DFT results

LDA predicts that a Ga-for-Co substitution in Fe2CoGe (F-43m) (1 in 8) has a DOS within ~0.4 eV of EF of 0.780 states/eV per atom, a DOS spin polarization near EF of -20.03 %, a total spin magnetic moment of the cell of 38.14 Bohr magnetons and a highest spin moment of any atom of 2.490 Bohr magnetons.
r2SCAN+SOC gives a neutral Ca-on-Y antisite defect in Ca3YPt4 (I4/mmm) (32-atom cell) a DOS within ~0.4 eV of EF of 0.285 states/eV per atom.
OFR2 gives TaFeIrAl (I-4m2) a DOS within ~0.4 eV of EF of 0.376 states/eV per atom and a highest spin moment of any atom of 1.510 Bohr magnetons.
r2SCAN+SOC gives a Ta-for-Pt substitution (site 1 of 2) in Pt3Al (I4/mcm) (1 in 24) a DOS within ~0.4 eV of EF of 0.432 states/eV per atom.
PBEsol gives La2Co4Ge3P (P4mm) a DOS within ~0.4 eV of EF of 0.783 states/eV per atom, a DOS spin polarization near EF of 8.39 % and a highest spin moment of any atom of 0.570 Bohr magnetons.
HISS gives a neutral vacant Y site in Y3IrAl3SnGe (P3) (27-atom cell) a DOS within ~0.4 eV of EF of 0.144 states/eV per atom.
HISS gives Li2AuSn2 (Fddd) a DOS within ~0.4 eV of EF of 0.207 states/eV per atom.
HSE06+D3(BJ) predicts that a S-for-Te substitution in Hf3TiSe6Te2 (P2/m) (1 in 4) (remark: doubtful: the cells may differ in a second way, such as a distortion that only some of them made, so their differences needn't come from the stated change) has a DOS within ~0.4 eV of EF of 0.117 states/eV per atom.
r2SCAN+rVV10 predicts that Ag substituting for Fe in Ba2FeWO6 (Fm-3m) (1 in 4) has a DOS within ~0.4 eV of EF of 0.191 states/eV per atom, a DOS spin polarization near EF of -83.72 %, a total spin magnetic moment of the cell of 12.96 Bohr magnetons and a highest spin moment of any atom of 3.847 Bohr magnetons.
BEEF-vdW predicts that a neutral vacant Cu site in Rh3CuAl4 (Pmmm) (32-atom cell) has a DOS within ~0.4 eV of EF of 0.382 states/eV per atom.
r2SCAN gives Hg4AgPd4 (I4/mmm) a DOS within ~0.4 eV of EF of 0.289 states/eV per atom.
optPBE-vdW gives a Co-for-Cu substitution in Ni3CuAl4 (Pmmm) (1 in 4) a DOS within ~0.4 eV of EF of 0.395 states/eV per atom.
PBEsol predicts that a Nb-for-Ru substitution in RuB2 (ruthenium diboride) (Pmmn) (1 in 8) has a DOS within ~0.4 eV of EF of 0.210 states/eV per atom.
optPBE-vdW predicts that ScRhNiZn (F-43m) has a DOS within ~0.4 eV of EF of 0.499 states/eV per atom.
MS-PBEl predicts that a neutral vacant vanadium site in V3Ir4Al8 (Pm-3m) (30-atom cell) has a DOS within ~0.4 eV of EF of 0.544 states/eV per atom, a DOS spin polarization near EF of 32.43 %, a total spin magnetic moment of the cell of 11.44 Bohr magnetons and a highest spin moment of any atom of 2.024 Bohr magnetons.
r2SCAN+rVV10 gives LaFeCoB2 (I-4m2) (remark: doubtful: the average over energy may be far from the value at the Fermi level itself, and can even change the other way) a DOS within ~0.4 eV of EF of 0.548 states/eV per atom.
rVV10 gives a neutral In-on-Pd antisite defect (site 1 of 4) in Pd9CuIn2 (P4/mmm) (24-atom cell) a DOS within ~0.4 eV of EF of 0.755 states/eV per atom.
HSE06 gives Pd2Ga (P-1) a DOS within ~0.4 eV of EF of 0.235 states/eV per atom.
LDA gives BaNiGe3 (Fmm2) a DOS within ~0.4 eV of EF of 0.378 states/eV per atom.
PBEsol gives Ga substituting for Al in Cr2AlC (R-3m) (1 in 7) a DOS within ~0.4 eV of EF of 0.866 states/eV per atom, a total spin magnetic moment of the cell of 9.287 Bohr magnetons and a highest spin moment of any atom of 0.628 Bohr magnetons.
v2-sregTM gives Ti3NbCo4 (P4/mmm) a DOS within ~0.4 eV of EF of 1.114 states/eV per atom.
PBEsol predicts that a neutral Pd-on-Se antisite defect (next to 3 Pd) in Pd2SnTe3Se3 (Cm) (27-atom cell) (remark: doubtful) has a DOS within ~0.4 eV of EF of 0.445 states/eV per atom.
r2SCAN+rVV10 predicts that an In-for-Ir substitution in Fe7Ir (P4/mmm) (1 in 4) has a DOS within ~0.4 eV of EF of 0.608 states/eV per atom, a DOS spin polarization near EF of -41.13 %, a total spin magnetic moment of the cell of 77.23 Bohr magnetons and a highest spin moment of any atom of 2.903 Bohr magnetons.
HSEsol gives a neutral Pt-on-Mg antisite (site 1 of 2) in Mg4Pt5Al (P4/mmm) (40-atom cell) a DOS within ~0.4 eV of EF of 0.238 states/eV per atom.